Compound & Case & Method & Shortest adsorbate-surface Mo-Mo bond length [Å] & Nearest surface Mo distance from adsorbate O [Å] & d_max(C-C) within the adsorbate [Å] & Longest Mo-O bond length in the adsorbate [Å] & Longest C-O bond length in the adsorbate [Å] \\
\hline
MoO2(acac)2 on Mo(321) bearing 16.2 B per square nanometre & 1.67 nm² cell, acac: acetylacetonate & rev-vdW-DF2 & 2.79 & 2.08 & 1.50 & 2.11 & 1.31 \\